DFT results

LDA predicts that a two-dimensional crystal of Ti₂ZrMoTe₈ (space group P2/m) (1 layer) (remark: not the ground state; doubtful: the run may have ended in a false, metastable or unconverged electronic or spin state) has a near-E_F spin polarization of -0.33 % and a highest spin magnetic moment among all atomic sites of 0.347 μB.